First-principles data

[WC] ZrCuSiAs [P4/nmm], (100) surface, 7.3 Å film (remark: doubtful: it includes the strain energy of another functional's geometry): γ_surf = 1.9 J/m²
[PBEsol] BiCuSeO [P4/nmm], (100) surface, 5.9 Å film (remark: doubtful: it includes the strain energy of another functional's geometry): γ_surf = 0.8 J/m²
[PBE] Ta3Ge2Si4 [C2, no. 5], (001) surface plane, d_slab = 6.7 Å: γ_surf = 2.0 J/m²
[PET-OMAD-S+D3(BJ) (machine-learned potential)] ordered InP0.5As0.5 [R3m, no. 160], (11-20) surface plane, d_slab = 6.3 Å: γ_surf = 0.9 J/m²
[RPBE] AlB2-type ZrB2 [P6/mmm, no. 191], (11-20) surface plane, d_slab = 6.3 Å (remark: doubtful: it includes the strain energy of another functional's geometry): γ_surf = 3.3 J/m²
[PBEsol] tetragonal CuZr2, (110) surface plane, d_slab = 9.0 Å: γ_surf = 1.9 J/m²
[MACE-MPA-0 (machine-learned potential)] ZrGeO4 [I4_1/a, no. 88], (001) surface plane, d_slab = 10.5 Å: γ_surf = 0.9 J/m²
[optB88-vdW] rhombohedral Sb, (11-20) surface plane, d_slab = 10.9 Å (remark: doubtful: it includes the strain energy of another functional's geometry): γ_surf = 0.5 J/m²
[PBE] Bi3Se2S [P-3m1], (11-20) surface, 9.0 Å film (remark: doubtful: it includes the strain energy of another functional's geometry): γ_surf = 0.3 J/m²
[r2SCAN] SnGeS2 [Cm], (010) surface, 3.9 Å film (remark: doubtful: it includes the strain energy of another functional's geometry): γ_surf = 0.0 J/m²
[EAM (force field)] Co2PtAl [I4/mmm, no. 139], (100) surface plane, d_slab = 5.5 Å: γ_surf = 1.9 J/m²
[RPBE] rocksalt TaC [Fm-3m, no. 225], (001) surface plane, d_slab = 4.5 Å: γ_surf = 1.5 J/m²; vs measured: TaC (phase not stated): mean surface energy 1.29 J/m² (1373 K)
[r2SCAN+rVV10] low cristobalite (SiO2), (100) surface plane, d_slab = 5.0 Å: γ_surf = 0.9 J/m²; vs measured: SiO2 (amorphous): mean surface energy 0.259 J/m² (296 K, surface in air, HF solution calorimetry)
[LDA] NaYF4 [R-3m], (11-20) surface, 7.7 Å film: γ_surf = 0.6 J/m²
[LDA] V2CO [R-3m], (11-20) surface, 8.7 Å film: γ_surf = 2.8 J/m²
[r2SCAN+SOC] WZrSi2 [Pmc21], (010) surface, 10.0 Å film (remark: doubtful: it includes the strain energy of another functional's geometry): γ_surf = 2.0 J/m²
[PBEsol] ordered Hf0.25Zr0.75 [P6_3/mmc, no. 194], (0001) surface plane, d_slab = 10.2 Å: γ_surf = 1.8 J/m²
[LDA] Na3As-type Rb3As, (0001) surface plane, d_slab = 10.9 Å (remark: doubtful: it includes the strain energy of another functional's geometry): γ_surf = 0.2 J/m²
[MACE-MPA-0 (machine-learned potential)] ZnCl2 [Pna21], (010) surface, 11.7 Å film: γ_surf = 0.2 J/m²
[SevenNet-0+D3(BJ) (machine-learned potential)] Nb2O5 [Pmmn, no. 59], (010) surface plane, d_slab = 12.9 Å: γ_surf = 0.8 J/m²
[PBEsol] ordered W0.5Mo0.5Si2 [C2/m, no. 12], (100) surface plane, d_slab = 7.9 Å (remark: doubtful: it includes the strain energy of another functional's geometry): γ_surf = 2.6 J/m²
[PBEsol] bcc Fe [Im-3m], (111) surface, 9.7 Å film: γ_surf = 3.2 J/m²; vs measured: Fe (Im-3m): mean surface energy 2.1 J/m² (generally measured just below the melting point)
[PBE] ZrTiN [Cmmm, no. 65], (010) surface plane, d_slab = 7.7 Å: γ_surf = 2.4 J/m²
[PBEsol] L12 Ni3Fe [Pm-3m, no. 221], (111) surface plane, d_slab = 8.1 Å: γ_surf = 2.4 J/m²